Calculations on a surface O atom (bonded to 3 Sn, and to Mo of the adsorbate; 1.5 Å below the adsorbate-free surface's top heavy atom) beside the adsorbed product of the step MoO2Cl2 → MoO2Cl* + Cl* on bare rutile-phase SnO$_{2}$ (110) substrate (coverage 0.78 per nm²) with r2SCAN+rVV10 (remark: the product may have lower forms) yield a shortest bond length O-Sn of 2.10 Å, a longest bond length O-Sn of 2.12 Å and a bond length O-Mo (to the adsorbate) of 2.45 Å.